Compound, Symmetry, Case, Theory, Remark, Result
monoclinic TaW2ZrC4, "C2/m, monoclinic", -, vdW-DF2, doubtful: the cell's symmetry or starting geometry may have kept it from a lower structure, formation energy -0.3 eV/atom
cubic silver tetracyanoborate, "P-43m, cubic", +1.6% uniaxial strain along [001], HSE06+BSE, -, exciton binding energy (lowest direct state) 1.944 eV; E_opt (first bright exciton) 4.306 eV; index of refraction at 589 nm (excitons included) 1.711
Sr2ZrBiO6, P21/c, -, DFT-r2SCAN, -, volume per atom 15 Å3/atom
Hf3Zr3S2Se10, Cm, -, SevenNet-l3i5 (machine-learned potential), doubtful: it includes the strain energy of another functional's geometry, formation energy -1.4 eV/atom
trigonal cobalt thiogallate, "P-3m1, trigonal", -, rVV10, -, volume per atom 20 Å3/atom
rhombohedral yttrium oxide bromide, "R-3m, rhombohedral", -, MS-B86bl, -, directional harmonic mean hole mass ⟨1/m_h*⟩⁻¹ 3.031 mₑ
W2Co3Ag3, Amm2, +2.25% shear strain between [100] and [001], PET-OMat-S (machine-learned potential), -, strain energy E_s 1.075 meV/atom; shearing stress 1.022 GPa
tetragonal ordered Sn0.8Ge0.2Te, "I4/mmm, tetragonal", -, SCAN, doubtful: it includes the strain energy of another functional's geometry, formation energy -0.2 eV/atom